Compound; System; Method; Shortest N-Hf bond length between adsorbate and surface [Å]; Shortest H-Hf bond length between adsorbate and surface [Å]; Shortest Si-O bond length between adsorbate and surface [Å]; Maximum adsorption-induced Si–H bond length change [Å]; Maximum adsorption-induced Si–N bond length change [Å]
trisilylamine adsorbed on hydroxylated monoclinic HfO2(-111), with 2.3 terminal OH and 2.3 bridging OH per nm²; non-dissociative adsorption, θ = 0.76 nm⁻²; r²SCAN+rVV10; 2.43; 2.09; 1.83; 0.198; 0.168